Simulation summary

formula	symmetry	case	experiment	theory	result
NaCu4Cd2ZnGa4	P4/mbm	(211) surface	-	r²SCAN	surface formation energy 0.84 J/m^2
tetragonal SrLaAlO4	#137	-	SrLaAlO4 (tetragonal, I4/mmm): density = 5.93 g/cm³	r²SCAN	D_calc 5.92 g cm⁻³; signed distance to the hull of all other phases (positive above) -15 meV atom⁻¹; atomization energy per atom 6.40 eV per atom
rhombohedral La4Ti3O12(11-26)	#148	-	-	r²SCAN	surface formation energy 1.14 J/m^2
tetragonal BaAgTeF	#123	-	-	r2SCAN+rVV10	calculated band-gap energy 1.21 eV